| Crystal | Space group | Functional | Largest atomic moment [μB] | Magnetisation [T] | Size of the spin polarisation at Fermi level [%] | Lead of parallel spins over the best other order [meV per magnetic atom] |
|---|---|---|---|---|---|---|
| Ga$_{10}$FeLa$_{2}$ | No. 139 | DFT (r2SCAN) | 2.33 | 0.00 | 0.00 | -28 |